formula & symmetry & case & method & DOS near E_F (about ±0.2 eV) [states/eV per atom] \\
\hline
Mg2Ga & P-62m & (10-10) surface, 4.7 Å film & r²SCAN & 0.499 \\